First-principles data

At the r2SCAN level, orthorhombic ScZrRu4Al4 [Cmmm, no. 65] shows a net magnetization of 0.00 μB per atom. At the r2SCAN level, tetragonal NdRu2P2 [I4/mmm, no. 139] (remark: 4f moments left out) shows a net magnetization of 0.00 μB per atom. According to r2SCAN, Nb2SiCAs2 [P-4m2] has a net magnetization of 0.00 μB per atom. According to r2SCAN+rVV10, triclinic NaLi7Zn4Ge4Se8S8 [P1, no. 1] has a net magnetization of 0.00 μB per atom. At the r2SCAN level, trigonal Ru2Pt [P-3m1, no. 164] shows a net magnetization of 0.00 μB per atom. According to HSE06, Ce2Ho3Pa3O16 [Im-3m] (remark: 4f moments left out) has a net magnetization of 0.00 μB per atom. According to r2SCAN+rVV10, antiperovskite Mg3AsN [Pm-3m] has a net magnetization of 0.00 μB per atom. According to HSE06, rhombohedral MgVO2 [R-3m, no. 166] has a net magnetization of 0.00 μB per atom. At the r2SCAN level, orthorhombic RbCuTe [Cmcm, no. 63] shows a net magnetization of 0.00 μB per atom. At the r2SCAN+rVV10 level, orthorhombic Mg3In4 [Cmmm, no. 65] shows a net magnetization of 0.00 μB per atom. At the HSEsol level, cubic Mg27TeSe26 [F-43m, no. 216] shows a net magnetization of 0.00 μB per atom. According to r2SCAN, rhombohedral TlIn11Hf2(BO3)14 [R-3, no. 148] has a net magnetization of 0.00 μB per atom.